Calculated properties

When thermal ALD of Al3Ti on Al-terminated Al3Ti(110) from Ti(N(CH3)2)4, then AlH3(N(CH3)3) (doses: 10 Pa for 2 s then 100 Pa for 10 s, with 5 s purges) is calculated with a mean-field microkinetic model on rev-vdW-DF2 (worse than guessing on published processes) (remark: this model missed its lab check; the model has no sink for the precursor's carbon, so any that stays limits growth; some by-products' volatility is assumed; saturation is unsure, as dense layers rebuild the surface; the cycles deposit an excess of the co-reactant's metal, with solid AlN favoured; the co-reactant alone keeps depositing its own metal; the cycles swing, perhaps falsely, and their mean is taken), the net Al loading per cycle at T = 400 °C is 7600 atoms/nm² and the net Ti loading per cycle at T = 400 °C is 0.072 atoms/nm².
We ran a mean-field microkinetic model on r²SCAN+rVV10//rev-vdW-DF2 (worse than guessing on published processes) on thermal ALD of CoAl on Al/Co-terminated CoAl(110) from CoCp(CO)2, then Al(CH3CH(CH2)CH3)3 (doses: 10 Pa for 2 s then 100 Pa for 10 s, with 5 s purges) (remark: this model missed its lab check; the model has no sink for the precursor's carbon, so any that stays limits growth; the slab's lower magnetic state isn't used; no growth of CoAl, with solid C favoured; that may be false, as this functional puts deposition too far uphill) and found that its net Al loading per cycle at T = 100 °C is 0.00 atoms/nm², its net Co loading per cycle at T = 100 °C is 0.00 atoms/nm², its net Al loading per cycle at T = 200 °C is 0.00 atoms/nm², its net Co loading per cycle at T = 200 °C is 0.00 atoms/nm², its net Al loading per cycle at T = 300 °C is 0.00 atoms/nm² and its net Co loading per cycle at T = 300 °C is 0.00 atoms/nm².